DFT results

crystal & space group & method & ΔE$_{f}$ [eV/atom] & measured \\
\hline
Zr$_{6}$AgAl & I4/mmm & r²SCAN & -0.10 & - \\
CaEuAu$_{2}$In$_{4}$ & Amm2 & r²SCAN & -0.65 & - \\
Ba$_{3}$Si$_{23}$ & Pm$\bar{3}$n & r²SCAN & -0.10 & - \\
Ac$_{3}$ScRh$_{2}$O$_{9}$ & P$\bar{3}$m1 & r²SCAN & -2.81 & - \\
NbNiAu & P$\bar{6}$m2 & r²SCAN & -0.12 & - \\
RaLa$_{2}$PtO$_{5}$ & P4/mbm & r²SCAN & -2.88 & - \\
K$_{3}$CuF$_{7}$ & P4/mbm & r²SCAN & -2.33 & - \\
C$_{6}$H$_{7}$BrO$_{4}$ & P2$_{1}$ & r2SCAN+rVV10 & -0.48 & - \\
FeH$_{3}$C$_{4}$PO$_{4}$ & Cc & r2SCAN+rVV10 & -0.53 & - \\
Rb2NpCl8 & C2/m & r2SCAN+U & -1.80 & - \\
monoclinic Mn2 O8 Pa1 Y1 & #5 & r2SCAN+U & -2.88 & - \\
Ca$_{5}$Cu$_{2}$N$_{4}$ & P4/ncc & r²SCAN & -0.80 & - \\
Zr$_{5}$Al$_{2}$Sb & I4/mcm & r²SCAN & -0.56 & - \\
La2Cu3AgGe4 & P-4m2 & r²SCAN & -0.53 & - \\
Cu2CdO4 & I41/amd & r²SCAN & -0.80 & - \\
Cs$_{2}$Ac$_{2}$HfSe$_{6}$ & C2/m & r2SCAN+rVV10 & -1.91 & - \\
Sr$_{2}$Cu$_{3}$O$_{4}$I$_{2}$ & I4/mmm & r2SCAN+U & -1.56 & - \\
Mn3F10 & P-1 & r2SCAN+U & -2.56 & - \\
CaGdAgS$_{3}$ & C2/m & r²SCAN & -1.79 & - \\
Y4CuAg & P4/mmm & r²SCAN & -0.15 & - \\
La$_{12}$Ni$_{6}$Sn & Im$\bar{3}$ & r²SCAN & -0.32 & - \\
Li$_{2}$Cr$_{3}$PaN$_{6}$ & C2/m & r²SCAN & -1.00 & - \\
CaPdAu$_{5}$ & I$\bar{4}$m2 & r²SCAN & -0.43 & - \\
MgHf$_{4}$Ru$_{5}$ & P4/mmm & r²SCAN & -0.70 & - \\
BiVO$_{3}$F & P2$_{1}$/c & r2SCAN+U & -2.24 & - \\
orthorhombic perovskite SrPuO$_{3}$ & - & r²SCAN & -3.34 & - \\
CeRh6Ge4 & P-6m2 & r²SCAN & -0.78 & - \\
KYHg$_{2}$F$_{8}$ & Pmmm & r²SCAN & -2.77 & - \\
Pa$_{2}$AsON & P3m1 & r²SCAN & -2.33 & - \\
K$_{2}$Sr$_{2}$PuO$_{6}$ & C2/m & r²SCAN & -2.63 & - \\
RhPd$_{4}$Pt$_{4}$ & I4/mmm & r²SCAN & -0.01 & - \\
Nb$_{3}$Cl$_{8}$ & R$\bar{3}$m & r2SCAN+rVV10 & -1.66 & Nb3Cl8 (Nb3Cl8 type, P-3m1): formation enthalpy -1610 kJ/mol \\